Computed values

Calculations on MgZnO2 (Pmc21) with Ga on 6.25% of the Zn sites (1.3×10²¹ cm⁻³) (ordered alloy, periodic array of neutral dopants, at the undoped r2SCAN lattice, no spin-orbit coupling) with LAK on r²SCAN geometries (remark: not checked against measurements) yield an electron–dopant scattering potential (rms matrix element × cell volume) for states 0.74 Å⁻¹ apart and 1.26 eV from the band edge of 49 eV Å³.

With HSE06 on r²SCAN geometries, we obtain for chlorine-doped α-Ga$_{2}$O$_{3}$ (R-3c), 2.08% O-site substitution, 1.3×10²¹ cm⁻³ (neutral dopants in a periodic supercell, undoped r2SCAN lattice parameters, without SOC) (remark: not checked against measurements) an electron–dopant scattering potential (rms matrix element × cell volume) for states 0.70 Å⁻¹ apart and 1.31 eV from the band edge of 2 eV Å³.

Calculations on O-doped 2H-MoS$_{2}$ (P63/mmc) with 1% of S sites substituted (3.7×10²⁰ cm⁻³) (bulk layered host at its undoped r2SCAN+rVV10 lattice constants, regularly spaced neutral dopants, without spin-orbit effects) with LAK on r²SCAN+rVV10 geometries (remark: not checked against measurements) yield an electron–dopant scattering potential (rms matrix element × cell volume) for states 0.79 Å⁻¹ apart and 0.01 eV from the band edge of 5 eV Å³.

Calculations on β-Ga2O3 (C2/m) with La on 1.67% of the Ga sites (6.3×10²⁰ cm⁻³) (periodic array of neutral dopants, site beside 6 O, at the undoped r2SCAN lattice, no spin-orbit coupling) with DFT (r2SCAN) (remark: not checked against measurements) yield an electron–dopant scattering potential (rms matrix element × cell volume) for states 0.56 Å⁻¹ apart and 0.92 eV from the band edge of 31 eV Å³.

Calculations on Sn-doped Si$_{3}$Ge (P-4m2, 1.04% of Si sites substituted, 3.8×10²⁰ cm⁻³) (long-range-ordered alloy, q = 0 dopant with periodic images, nearest neighbors 2 Si and 2 Ge, r2SCAN lattice of the undoped host, site point group mm2, no SOC) with LAK on r²SCAN geometries (remark: not checked against measurements; another form is close in energy, and other methods may prefer it) yield an electron–dopant scattering potential (rms matrix element × cell volume) for states 0.57 Å⁻¹ apart and 0.21 eV from the band edge of 18 eV Å³.

With HSE06 on r²SCAN geometries, we obtain for S-substituted 3C-SiC (F-43m) at a doping level of 1.5×10²¹ atoms/cm³ (3.12% of C lattice positions) (neutral dopants in a periodic supercell, undoped r2SCAN lattice parameters, without SOC) (remark: not checked against measurements) an electron–dopant scattering potential (rms matrix element × cell volume) for states 1.44 Å⁻¹ apart and 0.00 eV from the band edge of 140 eV Å³.

Calculations on Te-doped AlAs (F-43m, 6.25% of As sites substituted, 1.4×10²¹ cm⁻³) (neutral dopants in a periodic supercell, undoped r2SCAN lattice parameters, without SOC) with DFT (r2SCAN) (remark: not checked against measurements) yield an electron–dopant scattering potential (rms matrix element × cell volume) for states 1.11 Å⁻¹ apart and 0.00 eV from the band edge of 73 eV Å³.

Calculations on diamond (Fd-3m) with Si on 3.12% of the C sites (5.5×10²¹ cm⁻³) (periodic array of neutral dopants, at the undoped r2SCAN lattice, no spin-orbit coupling) with HSE06 on r²SCAN geometries (remark: not checked against measurements) yield an electron–dopant scattering potential (rms matrix element × cell volume) for states 1.25 Å⁻¹ apart and 0.34 eV from the band edge of 20 eV Å³.

With TASK on r²SCAN geometries, we obtain for In2O3 (Ia-3) with Lu on 1.56% of the In sites (4.8×10²⁰ cm⁻³) (periodic array of neutral dopants, site beside 6 O, at the undoped r2SCAN lattice, site symmetry 2, no spin-orbit coupling) (remark: not checked against measurements; another form is close in energy, and other methods may prefer it) an electron–dopant scattering potential (rms matrix element × cell volume) for states 0.54 Å⁻¹ apart and 0.99 eV from the band edge of 61 eV Å³.

With HSE06 on r²SCAN+rVV10 geometries, we obtain for Re-doped 2H-MoS$_{2}$ (P63/mmc) with 4.17% of Mo sites substituted (7.7×10²⁰ cm⁻³) (bulk layered host at its undoped r2SCAN+rVV10 lattice constants, regularly spaced neutral dopants, without spin-orbit effects) (remark: not checked against measurements) an electron–dopant scattering potential (rms matrix element × cell volume) for states 1.32 Å⁻¹ apart and 0.00 eV from the band edge of 100 eV Å³.

Calculations on BP (F-43m) with O on 6.25% of the P sites (2.7×10²¹ cm⁻³) (periodic array of neutral dopants, at the undoped r2SCAN lattice, site symmetry 3m, no spin-orbit coupling) with HSE06 on r²SCAN geometries (remark: not checked against measurements) yield an electron–dopant scattering potential (rms matrix element × cell volume) for states 1.39 Å⁻¹ apart and 0.10 eV from the band edge of 10 eV Å³.

With DFT (r2SCAN), we obtain for germanium-doped c-SrTiO$_{3}$ (Pm-3m) (Ge on 6.25% of Ti sites, 1.0×10²¹ Ge atoms per cm³) (neutral dopants in a periodic supercell, undoped r2SCAN lattice parameters, without SOC) (remark: not checked against measurements) an electron–dopant scattering potential (rms matrix element × cell volume) for states 0.80 Å⁻¹ apart and 0.09 eV from the band edge of 75 eV Å³.

With DFT (r2SCAN), we obtain for In2O3 (Ia-3) with Sc on 1.56% of the In sites (4.8×10²⁰ cm⁻³) (periodic array of neutral dopants, site beside 6 O, at the undoped r2SCAN lattice, site symmetry 2, no spin-orbit coupling) (remark: not checked against measurements; another form is close in energy, and other methods may prefer it) an electron–dopant scattering potential (rms matrix element × cell volume) for states 0.54 Å⁻¹ apart and 0.99 eV from the band edge of 67 eV Å³.

Calculations on Zn2SnO4 (P4122) with W on 6.25% of the Zn sites (1.5×10²¹ cm⁻³) (periodic array of neutral dopants, site beside 6 O, at the undoped r2SCAN lattice, site symmetry 2, no spin-orbit coupling) with LAK on r²SCAN geometries (remark: not checked against measurements) yield an electron–dopant scattering potential (rms matrix element × cell volume) for states 0.81 Å⁻¹ apart and 1.69 eV from the band edge of 9 eV Å³.

With r²SCAN on r²SCAN+rVV10 geometries, we obtain for HfS$_{2}$(P-3m1):Cl_S 2.08%, 6.2×10²⁰ cm⁻³ (bulk layered host at its undoped r2SCAN+rVV10 lattice constants, regularly spaced neutral dopants, without spin-orbit effects) (remark: not checked against measurements) an electron–dopant scattering potential (rms matrix element × cell volume) for states 1.00 Å⁻¹ apart and 0.00 eV from the band edge of 25 eV Å³.

With HSE06 on r²SCAN geometries, we obtain for tin-doped c-SrTiO$_{3}$ (Pm-3m) (Sn on 6.25% of Ti sites, 1.0×10²¹ Sn atoms per cm³) (neutral dopants in a periodic supercell, undoped r2SCAN lattice parameters, without SOC) (remark: not checked against measurements; forms that distort the whole host were lower) an electron–dopant scattering potential (rms matrix element × cell volume) for states 0.80 Å⁻¹ apart and 0.09 eV from the band edge of 130 eV Å³.